Simulation summary

When MoN2 (molybdenum dinitride) (space group P6_3/mmc) (external pressure of 20 GPa) is calculated with mBEEF, the calculated smallest direct gap is 1.394 eV.
When Ga2BP3 (space group P3m1) (uniaxial ε_[0001] = +2.4%, ε⊥ = 0) is calculated with evGW0@r2SCAN, the calculated smallest direct gap is 1.879 eV.
We ran DFT-HSE06 on NaTlS (space group P3m1) and found that its calculated smallest direct gap is 2.252 eV.
We ran optB88-vdW on Be2Zn2TeSe3 (space group Pm) (under biaxial strain of +2% in the (100) plane, other dimensions fixed) and found that its calculated smallest direct gap is 1.206 eV.